Calculations on the reaction TiCl₄* + H* → TiCl₃* + HCl* on Al-terminated Al₃Ti(110) precovered with 17.1 H per nm² (slab area 1.4 × 10⁻¹⁴ cm² per cell) with optB88-vdW//rev-vdW-DF2 (remark: the same calculation in rev-vdW-DF2 missed its lab check on clean surfaces' barriers; an adsorbed state may be short-lived; the barrier may be far too high, as the path may not begin at the reactant's lowest pose; the surface itself rearranges; the layer rearranges into a higher form than its reference, and a lower one may exist; the search may have missed a lower arrangement of the layer) yield an energy barrier measured from the isolated adsorbed reactants of 2.43 eV.

With optB88-vdW//rev-vdW-DF2, we obtain for c-[CCH₂CH₂CHCHCH₂CHCH]* + O* → c-[CCH₂CH₂CHCCH₂CHCH]* + OH* on Rh(100) (remark: the same calculation in rev-vdW-DF2 missed its lab check) an energy barrier measured from the isolated adsorbed reactants of 1.23 eV.

With RPBE//rev-vdW-DF2, we obtain for the surface step Ni(CH₃)Cl* + H* ⟶ NiCl* + CH₄* on NiAl(100) terminated by Al an energy barrier measured from the isolated adsorbed reactants of 1.00 eV.

Calculations on the reaction Ta(CH3)NCl2* + H* → TaNCl2* + CH4* on N-terminated ε-TaN(10-11) with r²SCAN+rVV10//rev-vdW-DF2 (remark: the same calculation in rev-vdW-DF2 missed its lab check) yield an energy barrier measured from the isolated adsorbed reactants of 1.82 eV.